gas-phase ion-pair formation e⁻ + AsMe2(NEtMe) → AsMe2⁻ + NEtMe⁺ (rearranged) + e⁻ by PBE0-D3(BJ)//ωB97X-D3(BJ) (remark: not checked against measurements) -> thermodynamic energy threshold E_thr at 0 K 6.98 eV
the gas-phase dissociative ionization e⁻ + ScCl3(PMe3) → ScCl3 + PMe3⁺ + 2 e⁻ by r2SCAN-D4//ωB97X-D3(BJ) (remark: not checked against measurements) -> thermodynamic energy threshold E_thr at 0 K 9.11 eV
the gas-phase dissociative electron attachment e⁻ + ZnMePh → ZnPh⁻ + CH3 by CCSD(T)//ωB97X-D3(BJ) (remark: not checked against measurements) -> thermodynamic energy threshold E_thr at 0 K 2.02 eV
the gas-phase dissociative ionization e⁻ + TiCl3(Me-amd) → TiCl3⁺ + Me-amd + 2 e⁻, Me-amd: N,N'-dimethylacetamidinato by ωB97M-V//ωB97X-D3(BJ) (remark: not checked against measurements) -> thermodynamic energy threshold E_thr at 0 K 12.53 eV
the gas-phase dissociative ionization e⁻ + Ni(Me-amd)2 → Ni(Me-amd)⁺ + Me-amd + 2 e⁻, Me-amd: N,N'-dimethylacetamidinato by r2SCAN-D4//ωB97X-D3(BJ) (remark: not checked against measurements) -> thermodynamic energy threshold E_thr at 0 K 9.92 eV
the gas-phase dissociative electron attachment e⁻ + Ni(allyl)(hfac) → Ni(allyl)⁻ + hfac, hfac: hexafluoroacetylacetonato by ωB97M-V//ωB97X-D3(BJ) (remark: not checked against measurements) -> thermodynamic energy threshold E_thr at 0 K 4.27 eV
gas-phase ion-pair formation e⁻ + Zr(NMe2)(OH) → Zr(OH)⁻ + NMe2⁺ (rearranged) + e⁻ by PBE0-D3(BJ)//ωB97X-D3(BJ) (remark: not checked against measurements; a ground state's spin is unsure) -> thermodynamic energy threshold E_thr at 0 K 9.06 eV
the gas-phase dissociative ionization e⁻ + InCl(NEt2) → InCl + NEt2⁺ (rearranged) + 2 e⁻ by CCSD(T)//ωB97X-D3(BJ) (remark: not checked against measurements) -> thermodynamic energy threshold E_thr at 0 K 5.65 eV
gas-phase dissociative ionization e⁻ + NbCl4(OiPr) → NbCl3(OiPr)⁺ + Cl + 2 e⁻ by r2SCAN-D4//ωB97X-D3(BJ) (remark: not checked against measurements) -> thermodynamic energy threshold E_thr at 0 K 10.07 eV
the gas-phase dissociative electron attachment e⁻ + Ge(NH2)(dmamp) → Ge(dmamp) + NH2⁻, dmamp: 1-dimethylamino-2-methyl-2-propoxo by ωB97M-V//ωB97X-D3(BJ) (remark: not checked against measurements) -> thermodynamic energy threshold E_thr at 0 K 2.85 eV
gas-phase dissociative electron attachment e⁻ + GeMe3(dmp) → GeMe2(dmp)⁻ + CH3, dmp: 3-dimethylaminopropyl by ωB97M-V//ωB97X-D3(BJ) (remark: not checked against measurements) -> thermodynamic energy threshold E_thr at 0 K 2.13 eV
gas-phase dissociative electron attachment e⁻ + Zr(SiMe3)(OMe)3 → Zr(OMe)3 + SiMe3⁻ by r2SCAN-D4//ωB97X-D3(BJ) (remark: not checked against measurements) -> thermodynamic energy threshold E_thr at 0 K 1.63 eV
the gas-phase dissociative ionization e⁻ + MoO2Cl(NMe2) → MoOCl(NMe2) + O⁺ + 2 e⁻ by CCSD(T)//ωB97X-D3(BJ) (remark: not checked against measurements; a large triples correction; a ground state's spin is unsure) -> thermodynamic energy threshold E_thr at 0 K 20.19 eV
gas-phase ion-pair formation e⁻ + Ta(NtBu)(NMe2)2 → Ta(NtBu)(NMe2)⁻ + NMe2⁺ (rearranged) + e⁻ by PBE0-D3(BJ)//ωB97X-D3(BJ) (remark: not checked against measurements) -> thermodynamic energy threshold E_thr at 0 K 9.25 eV
gas-phase dissociative ionization e⁻ + Pt(CO)3(PMe3) → Pt(CO)3⁺ + PMe3 + 2 e⁻ by B2GP-PLYP-D3(BJ)//ωB97X-D3(BJ) (remark: not checked against measurements) -> thermodynamic energy threshold E_thr at 0 K 10.11 eV
gas-phase dissociative electron attachment e⁻ + SeCl(NEt2) → Se(NEt2)⁻ + Cl by B2GP-PLYP-D3(BJ)//ωB97X-D3(BJ) (remark: not checked against measurements) -> thermodynamic energy threshold E_thr at 0 K 1.05 eV